formula & space group & functional & E$_{form}$ [eV per atom] \\
\hline
LiZrRuGe & F-43m, No. 216 & DFT (r2SCAN) & -0.51 \\
AgSbP2Se6 & R-3 & DFT (r2SCAN) & -0.20 \\
K$_3$VO$_4$ & I-42m, No. 121 & DFT (r2SCAN) & -2.30 \\
Ga(NH$_2$)F$_2$ & Imm2, No. 44 & r2SCAN+rVV10 & -1.57 \\